First-principles data

| Crystal | Symmetry | Case | Functional | Volume [Å³/atom] |
|---|---|---|---|---|
| Sr₆NiRh | C2/m | - | r2SCAN+rVV10 | 41 |
| Sr0.7Ba2.3V2O8 | R-3m | random alloy | r²SCAN | 15 |
| CaₓLa₁₋ₓVO₃ (x = 0.25) | Pnma | randomly substituted solid solution | r2SCAN+U | 12 |
| C₁₃H₁₂Br₂N₄OPb | P1̄ | - | r2SCAN+rVV10 | 11 |